Simulation summary

crystal & space group & theory & bulk modulus [GPa] \\
\hline
Bi₂SbTe₃ & P3̄m1 & PET-OMat-S+D3(BJ) (machine-learned potential) & 36 \\
rubidium potassium zirconium chloride RbKZrCl₆ & I4̄ & PET-OMAD-S+D3(BJ) (machine-learned potential) & 18 \\
intermetallic Ta₃W₂Ru & Cmmm & PET-OMat-S (machine-learned potential) & 246 \\
intermetallic CaYIr₂Ga & Imm2 & r2SCAN & 116 \\